Calculated properties

AgBr<sub>3</sub>Cl<sub>3</sub>InRb<sub>2</sub> (Fmm2) by DFT-PBEsol -> avg. distance from Cl to its 2 NNs 2.578 Å
Cd4P6ICl (C2) by DFT-PBE -> avg. distance from Cl to its 2 NNs 2.721 Å, avg. distance from I to its 2 NNs 3.023 Å
Cl<sub>2</sub>HfN<sub>2</sub>Ti (P2<sub>1</sub>/m) by PBE+D3(BJ) -> avg. distance from Cl to its 2 NNs 2.523 Å
Be<sub>2</sub>BrCl<sub>3</sub> (Cm) by r²SCAN+D3(BJ) -> avg. distance from Cl to its 2 NNs 2.026 Å, avg. distance from Br to its 2 NNs 2.189 Å
BrCd<sub>2</sub>Cl<sub>3</sub>Hg<sub>2</sub>P<sub>4</sub>Zn<sub>4</sub> (Fmm2) by DFT-PBEsol -> avg. distance from Cl to its 2 NNs 2.579 Å